MgZnTi2O6 [R3] by DFT-PBEsol (remark: doubtful: it includes the strain energy of another functional's geometry) => mixing energy relative to ZnTiO3 and MgTiO3 in the R-3 structure -2.524 meV atom⁻¹